- rutile TiO₂ supercell (8 formula units) with 1 B substituting for Ti and 1 F for O, lowest arrangement found, stress-free, space group P1, the ideal rutile cell's axes a ≤ b: DFT-PBEsol (remark: not checked against measurements; undoped rutile TiO2 comes out much too soft; includes local shifts around the defects) mean polar displacement of Ti along a 0.011 Å, mean polar displacement of Ti along b 0.018 Å, mean polar displacement of Ti along c 0.067 Å
- TiO₂:Ga (rutile, 2 Ga_Ti + 1 V_O in 24 f.u.), lowest arrangement found, stress-free, space group Amm2, the ideal rutile cell's axes a ≤ b: DFT (LDA) (remark: not checked against measurements; undoped rutile TiO2 comes out much too soft; includes local shifts around the defects) mean polar displacement of Ti along a 0.015 Å, mean polar displacement of Ti along b 0.015 Å, mean polar displacement of Ti along c 0.000 Å
- Ga-substituted CaTiO₃ perovskite (2 Ga replacing Ti, 1 O vacancy, 8-f.u. cell), lowest arrangement found, stress-free, space group Pm, pseudocubic axes a ≤ b ≤ c: r2SCAN+rVV10 (remark: not checked against measurements; includes local shifts around the defects) mean polar displacement of Ti along a 0.030 Å, mean polar displacement of Ti along b 0.009 Å, mean polar displacement of Ti along c 0.000 Å
- TiO₂:Ga (rutile, 2 Ga_Ti + 1 V_O in 8 f.u.), lowest arrangement found, stress-free, space group Cm, the ideal rutile cell's axes a ≤ b: DFT (LDA) (remark: not checked against measurements; functionals disagree on whether it's polar; undoped rutile TiO2 comes out much too soft; includes local shifts around the defects) mean polar displacement of Ti along a 0.058 Å, mean polar displacement of Ti along b 0.058 Å, mean polar displacement of Ti along c 0.071 Å
- Y/F co-doped SrTiO₃ perovskite (1 Y replacing Ti and 1 F replacing O per 8 f.u.), lowest arrangement found, stress-free, space group P1, pseudocubic axes a ≤ b ≤ c: DFT (LDA) (remark: not checked against measurements; omits the quantum motion that keeps real SrTiO3 non-polar; includes local shifts around the defects) mean polar displacement of Ti along a 0.063 Å, mean polar displacement of Ti along b 0.078 Å, mean polar displacement of Ti along c 0.076 Å
- rutile modification of TiO₂, (110) film strained 50% of the way to the lattice of IrO2, space group Cmm2, the ideal rutile cell's axes a ≤ b: DFT-PBEsol (remark: not checked against measurements; undoped rutile TiO2 comes out much too soft) mean polar displacement of Ti along a 0.000 Å, mean polar displacement of Ti along b 0.000 Å, mean polar displacement of Ti along c 0.143 Å
- O-deficient perovskite CaTiO₃ with 1 O-site vacancy and 2 O-site N per 8 f.u., lowest arrangement found, stress-free, space group P1, pseudocubic axes a ≤ b ≤ c: DFT-PBEsol (remark: not checked against measurements; includes local shifts around the defects) mean polar displacement of Ti along a 0.015 Å, mean polar displacement of Ti along b 0.033 Å, mean polar displacement of Ti along c 0.035 Å
- RP-type layered perovskite Ca₃Ti₂O₇, stress-free, space group Cmc21, the ideal Ruddlesden-Popper cell's axes a ≤ b: r2SCAN+rVV10 (remark: not checked against measurements) mean polar displacement of Ti along a 0.038 Å, mean polar displacement of Ti along b 0.038 Å, mean polar displacement of Ti along c 0.000 Å
- rutile TiO₂ supercell (8 formula units) with 1 Ta substituting for Ti and 1 N for O, lowest arrangement found, stress-free, space group Cm, the ideal rutile cell's axes a ≤ b: DFT (LDA) (remark: not checked against measurements; undoped rutile TiO2 comes out much too soft; includes local shifts around the defects) mean polar displacement of Ti along a 0.005 Å, mean polar displacement of Ti along b 0.005 Å, mean polar displacement of Ti along c 0.004 Å, ionic polarization from formal charges 2.2 μC/cm²
- Zr-substituted perovskite SrTiO₃ (1 Zr on Ti sites per 4 formula units), (001) film at +1% biaxial strain, space group P1, pseudocubic axes a ≤ b: DFT (LDA) (remark: not checked against measurements; for one orientation of the dopants; omits the quantum motion that keeps real SrTiO3 non-polar; includes local shifts around the defects) mean polar displacement of Ti along a 0.082 Å, mean polar displacement of Ti along b 0.081 Å, mean polar displacement of Ti along c 0.061 Å
- perovskite PbTiO3, (001) film at +3% biaxial strain, space group Pmc21, pseudocubic axes a ≤ b: r2SCAN+rVV10 (remark: not checked against measurements; functionals give different space groups) mean polar displacement of Ti along a 0.242 Å, mean polar displacement of Ti along b 0.242 Å, mean polar displacement of Ti along c 0.000 Å
- La/Al co-doped SrTiO₃ perovskite (3 La replacing Sr and 3 Al replacing Ti per 8 f.u.), one quasi-random cell, stress-free, space group P1, pseudocubic axes a ≤ b ≤ c: DFT-PBEsol (remark: not checked against measurements; omits the quantum motion that keeps real SrTiO3 non-polar; includes local shifts around the defects) mean polar displacement of Ti along a 0.002 Å, mean polar displacement of Ti along b 0.003 Å, mean polar displacement of Ti along c 0.016 Å, ionic polarization from formal charges 0.8 μC/cm²